Calculations on TiFe4Ir [F-43m, cubic] (-1.2% uniaxial strain along [001]) with PBEsol yield a computed electronic band gap of 0.00 eV.
Calculations on NbSnO4 [Cmmm, orthorhombic] with HSE06 yield a computed electronic band gap of 0.00 eV.